formula & symmetry & system & theory & remark & result \\
\hline
gaseous NFBr & - & name: bromofluoronitrogen & ωB97X-D3(BJ) & - & Hirshfeld charge q(N) -0.02 e; Hirshfeld charge q(F) -0.04 e; Hirshfeld charge q(Br) 0.06 e; Hirshfeld N$_α$ − N$_β$ for the N atom 0.75; Hirshfeld N$_α$ − N$_β$ for the F atom 0.12; Hirshfeld N$_α$ − N$_β$ for the Br atom 0.12 \\
In-Ga-Zn oxide (amorphous, 1:1:4 metal atomic ratio) & - & Zn atom (neighbours O at 1.96, 2.01 and 2.06 Å; H at 1.65 Å; nearest metal Zn at 2.91 Å; 1.65 Å from the defect) at interstitial H (charge -1; as H on metal; nearest metals Zn at 1.6 Å, Zn at 1.9 Å, Zn at 2.6 Å, Zn at 2.8 Å and Zn at 2.9 Å) & HSE06 on r2SCAN geometries & such values missed their lab check; a learned potential made the glass; usually not the lowest form at this charge; includes a lasting rearrangement of the glass & ⁶⁷Zn NQCC (C_Q) 17.3 MHz; electric field gradient asymmetry parameter 0.39 \\
SiCl3CH3 adsorbed on Si-terminated hexagonal MoSi2(10-11) & - & - & rev-vdW-DF2 & - & adsorbate C–H bond length 1.10 Å; adsorbate C–Si bond length 1.84 Å; maximum Si-Cl bond length within the adsorbate 2.07 Å \\
amorphous InGaZnO$_4$ quenched at 3 K/ps & - & O atom (of a hydroxyl; neighbours Ga at 1.86 Å (which has 4 O), Zn at 1.95 Å (2 O); H at 0.993 Å; 0.99 Å from the defect) at interstitial H (charge -1; as a hydroxyl; nearest metals Ga at 2.4 Å, Zn at 2.5 Å, Ga at 2.5 Å, Zn at 2.7 Å and Zn at 2.8 Å) & DFT (r2SCAN) & such values missed their lab check; a learned potential made the glass; it may ionize in a larger cell; metals trap two of the electrons, and in HSE06 such forms are almost never as stable as charge +1; includes a lasting rearrangement of the glass; the sign means little, as η is near 1 & NQCC C_Q for ¹⁷O -5.84 MHz; electric field gradient asymmetry parameter 0.96 \\
free-standing HfO$_2$ slab (parent phase: polar orthorhombic Pca21, orientation: (010), cation layers: 6) & - & top and bottom surfaces each losing 1 O per 26 Å² cell and gaining 2 Cl per O lost, polar direction c & r2SCAN+rVV10 & not checked against measurements & in-plane surface stress τ in the direction of the 5.04 Å cell vector (positive in tension) -4.44 N/m; surface stress f$_⊥$ (perpendicular to the 5.04 Å cell edge, positive for tension) -1.71 N/m; absolute value of the shear surface stress τ$_{xy}$ with x parallel to the 5.04 Å lattice vector 1.85 N/m \\
bare Ru(0001) & - & reaction Ta(NtBu)(NMe2)3 → C10H26N4Ta* + H* (by C-H scission; Ta(NtBu)(NMe2)3 = (tert-butylimido)tris(dimethylamido)tantalum), 1.01 nm² cell & optB88-vdW//r2SCAN+rVV10 & r2SCAN+rVV10 missed its lab check on barriers; crowded by its periodic images & ΔE‡ (from the adsorbed state) 0.66 eV; transition-state energy relative to the separated reactants -2.67 eV \\
sinoite (Si$_2$N$_2$O) & - & substitutional zinc impurity at the silicon site, charge +1, spin 3/2, about C1 symmetry, nucleus: O with 2 Si at 1.61 to 1.64 Å, 2.64 Å from the atom with the most spin & r2SCAN on HSE06 geometries & not fully relaxed & ¹⁷O quadrupole coupling constant -4.78 MHz; Voronoi atomic spin population ρ 0.027 electrons \\
a-SiO$_2$ with an OH site density of 4.1 sites/nm² & - & MoO2Cl2 adsorbed on a full inhibitor layer of butanoic acid (bound by nPrCOOH + OH* → C4H7O2* + H2O; 3.4 per nm²), less one molecule per cell,, lateral cell area: 1.45 nm² & transition-state theory on HSE06-D3(BJ)//r2SCAN+rVV10 & not checked against measurements; one patch of a glass that a learned potential made; the slab has a lower form; with estimated vibrations & Arrhenius activation energy of molecular desorption at 400 °C 0.78 eV; log10(k$_{des}$/s⁻¹) for molecular desorption at 250 °C 10.4; log10(k$_{des}$/s⁻¹) for molecular desorption at 400 °C 12.1; log10(k$_{des}$/s⁻¹) for molecular desorption at 550 °C 13.2 \\
gaseous MoCp2Cl⁻ & - & singlet, anion of: chlorobis(cyclopentadienyl)molybdenum & ωB97X-D3(BJ) & - & Hirshfeld charge q(Mo) 0.35 e; net Hirshfeld charge per cyclopentadienyl (Cp) ligand -0.47 e; Hirshfeld charge q(Cl) -0.42 e \\
Si(100)-(2×1), with one F on each dimer atom & - & etch step (*Si)2(*SiF)Si• + CHF3(g) → (*Si)2(*SiF)SiF + CHF2(g) (the dangling bond taking F from CHF3), 1.18 nm² cell & r2SCAN+rVV10 & - & zero-point energy contribution to the adsorption energy prior to reaction 0.02 eV; zero-point energy correction to the reaction energy, from separated reactants to separated products -0.09 eV \\
isolated neutral Na–Y diatomic system & - & lowest-lying state found, unrestricted orbitals & scalar-relativistic r2SCAN & - & mean-square total spin ⟨S²⟩ at a distance of 1.1 Å 1.01; mean-square total spin ⟨S²⟩ at a distance of 1.2 Å 1.01; mean-square total spin ⟨S²⟩ at a distance of 1.3 Å 1.01; mean-square total spin ⟨S²⟩ at a distance of 1.4 Å 2.13; mean-square total spin ⟨S²⟩ at a distance of 1.5 Å 2.13; mean-square total spin ⟨S²⟩ at a distance of 1.6 Å 2.04 \\
the reaction HCOO* → CO2* + H* on Ni(111) & - & - & RPBE//rev-vdW-DF2 & not checked against measurements & reaction energy with each species adsorbed separately -0.23 eV \\
gas-phase reaction Zr(NMe2)4 + H2O → Zr(NMe2)3(OH) + HNMe2 & - & - & ωB97M(2)//PBE0-D3(BJ) & not checked against measurements & heat of reaction at 298 K (ΔH, negative if exothermic) -61.7 kJ/mol \\
gas-phase reaction e + TaF$_5$(AsH$_3$) → TaF$_4$(AsH$_3$) + F⁺ + 2e & - & - & r2SCAN-D4//ωB97X-D3(BJ) & not checked against measurements & 0 K thermochemical limit for the reaction 23.79 eV \\
Sb_4/TiN(111)-Ti (clean surface, Ti-terminated) & - & putative global minimum, unreacted with the surface & RPBE & the same calculation in r2SCAN+rVV10 missed its lab check; the program warned about an electronic state; the slab's magnetism may be an artefact & cluster binding energy per atom vs. separated adatoms on the surface (positive = bound) 0.03 eV; E_(N−1) + E$_1$ − E$_N$ (adsorbed clusters and isolated adatom) 0.05 eV \\
bare W(110) & - & reaction SiH3(NSi2H6) → SiH2(NSi2H6)* + H*, 1.13 nm² cell, gas at 10 Pa & transition-state theory on optB88-vdW//r2SCAN+rVV10 & r2SCAN+rVV10 missed its lab check on sticking probabilities; assumes that the H is carried off & log10(r$_{net}$ / s⁻¹) per site at 150 °C, competing reactions neglected 4.4; log10(r$_{net}$ / s⁻¹) per site at 250 °C, competing reactions neglected 4.3; log10(r$_{net}$ / s⁻¹) per site at 350 °C, competing reactions neglected 4.3; log10(r$_{net}$ / s⁻¹) per site at 450 °C, competing reactions neglected 4.3 \\
Ti-substituted Pbca Hf$_{0.5}$Zr$_{0.5}$O$_2$ (antipolar orthorhombic), Ti/(all cations) = 6.25% & - & lattice-matched to the polar phase's (001) plane under -1% biaxial strain, own minimum-energy orientation, cation disorder from a single Hf$_{15}$Zr$_{15}$Ti$_2$O$_{64}$ SQS & HSE06 on r2SCAN+rVV10 geometries & not checked against measurements & energy above the polar Pca2_1 film -14.5 meV per formula unit \\
free-standing Hf$_{0.5}$Zr$_{0.5}$O$_2$ slab (parent phase: polar orthorhombic Pca21, orientation: (001), cation layers: 12) & - & polar axis [001], Hf planes alternating with Zr planes, 1×2 cell, 1 × (O²⁻ adsorbed on the + face, O²⁻ removed from the − face) per 53 Å² cell & r2SCAN+rVV10 & not checked against measurements & E$_{surf}$ (mean of both faces) 2.22 J m-2; energy above the bulk monoclinic (P21/c) polymorph 344.3 meV per cation; E(parent bulk) − E(monoclinic P21/c bulk) 39.3 meV per cation; vacuum-level shift on going from the negatively to the positively polarised face -0.20 eV \\
zinc-blende SiGe & F$\bar{4}$3m & complex formed by an interstitial hydrogen atom and a substitutional tin impurity at the germanium site, ordered alloy, q = -1 & DFT (r2SCAN) & such values missed their lab check; one k-point can split like atoms by about 0.3 eV & ΔE$_B$(Ge 2p) relative to the perfect crystal (initial state, mean of 3 atoms 2.5 Å from the defect centre) -0.50 eV; ΔE$_B$(Ge 2p) relative to the perfect crystal (initial state, mean of 4 atoms 4.6 Å from the defect centre) -0.23 eV \\
clean Cu(111) & - & reaction HfCp(NMe2)3 → C11H22HfN3* + H* (by C-H scission; HfCp(NMe2)3 = (cyclopentadienyl)tris(dimethylamido)hafnium) at a full inhibitor layer of pyridine (bound by pyridine → C5H4N* + ½ H2; 4.7 per nm²), less one molecule per cell,, supercell area 1.48 nm², p$_{gas}$ = 10 Pa & transition-state theory on r2SCAN+rVV10 & not checked against measurements; a product has no bond to the surface, and might desorb; with estimated vibrations & log10 of the back-reaction rate constant in s⁻¹ at 250 °C 9.2 \\
SbI → Sb + I (gas phase) & - & - & ωB97M-V//ωB97X-D3(BJ) & not checked against measurements & bond cleavage energy at 0 K 2.01 eV \\
Mo(CH3NCH2) adsorbed on Mo(321) & - & - & RPBE//rev-vdW-DF2 & the same calculation in rev-vdW-DF2 missed its lab check & formation energy (reference phases: Mo(s), CH$_4$(g), NH$_3$(g), H$_2$(g)) 1.98 eV \\
aqueous cleavage of the Si-F bond of Si(OH)3-F by HO2⁻ (keeping its O-O bond) & - & with 3 extra explicit water molecules and 1 M etchant, via an associative route & ωB97M-V/SMD//B3LYP-D4 & this method missed its lab check & Gibbs free energy of activation ΔG‡ at 25 °C for the greatest climb from the reactants or any previously reached minimum 31.0 kJ/mol; log₁₀(k$_{TST}$/s⁻¹) per bond (25 °C, [etchant] = 1 M) 7.4 \\
NiRhP & P4/nmm & r2SCAN-relaxed structure & LAK + Boltzmann transport with a constant mean free path & not checked against measurements & Δρ$_⊥$/ρ$_0$ (orbital, averaged over three axes, Bλ = 100 T·nm) 1.0 %; Δρ$_⊥$/ρ$_0$ (orbital, averaged over three axes, Bλ = 1000 T·nm) 39 %; longitudinal orbital magnetoresistance Δρ/ρ at Bℓ = 100 T nm, averaged over three axes 0.94 %; longitudinal orbital magnetoresistance Δρ/ρ at Bℓ = 1000 T nm, averaged over three axes 23 % \\